compound, symmetry, system, method, remark, spin-spin contribution to the zero-field splitting D [MHz], absolute value of the rhombic ZFS parameter E (spin-spin part) [MHz]
diamond cubic Si, Fd-3m, "Ge on Si's site next to a vacancy of Si, charge -1, spin 3/2, about C3v symmetry", r2SCAN on HSE06 geometries, such values missed their lab check; the ground state is unsure; not corrected for spin contamination; values under 150 MHz may be the supercell's, 118, 0.00
h-boron nitride, -, "V_B, measured cell parameters, net charge -1, electron spin 1, defect symmetry close to D3h", PBEsol on HSE06 geometries, such values missed their lab check; not corrected for spin contamination, 3038, 0.00
anatase titanium(IV) oxide, "I4₁/amd, #141", "V_Ti, Q = 0, S = 1, ~C1", PBEsol on HSE06 geometries, such values missed their lab check; the state is in doubt; not corrected for spin contamination; values under 150 MHz may be the supercell's, 48123, 100
α-quartz SiO2, P3221, "C on O's site, charge 0, spin 1, about C1 symmetry", r2SCAN on HSE06 geometries, such values missed their lab check; not corrected for spin contamination, 24591, 253